Simulation summary

Crystal  Case  Theory  Remark  Total electron-impact ionization cross section at 100 eV [Å²]  Total electron-impact ionization cross section at 200 eV [Å²]  Total electron-impact ionization cross section at 500 eV [Å²]  Total electron-impact ionization cross section at 1000 eV [Å²]
gaseous SiH2Et2  name: diethylsilane  binary-encounter-Bethe (BEB) theory on Hartree-Fock orbitals with an ωB97M-V threshold  not checked against measurements  14.4  11.2  6.43  3.87
gaseous ZnHMe  name: hydrido(methyl)zinc  binary-encounter-Bethe (BEB) theory on Hartree-Fock orbitals with an ωB97M-V threshold  not checked against measurements  6.28  5.19  3.30  2.11
gaseous AsH2(OEt)  name: ethoxyarsine  binary-encounter-Bethe (BEB) theory on Hartree-Fock orbitals with an ωB97M-V threshold  not checked against measurements  10.7  8.50  4.98  3.01
gaseous Al(nPr)Cl2  name: dichloro(propyl)aluminium  binary-encounter-Bethe (BEB) theory on Hartree-Fock orbitals with an ωB97M-V threshold  not checked against measurements  15.9  12.4  7.12  4.28
gaseous BH3(SMe2)  name: (dimethyl sulfide)trihydridoboron  binary-encounter-Bethe (BEB) theory on Hartree-Fock orbitals with an ωB97M-V threshold  not checked against measurements  11.7  9.06  5.19  3.12
gaseous As(OH)3  name: trihydroxyarsine  binary-encounter-Bethe (BEB) theory on Hartree-Fock orbitals with an ωB97M-V threshold  not checked against measurements  8.10  6.86  4.24  2.62
gaseous GeCl4(NH3)  name: amminetetrachlorogermanium  binary-encounter-Bethe (BEB) theory on Hartree-Fock orbitals with an ωB97M-V threshold  not checked against measurements  17.4  13.5  7.74  4.65
gaseous MnOBr2  name: dibromooxomanganese  binary-encounter-Bethe (BEB) theory on Hartree-Fock orbitals with an ωB97M-V threshold  not checked against measurements; its ionization threshold is unsure; Hartree-Fock's electronic state may differ from DFT's  10.9  8.68  5.18  3.18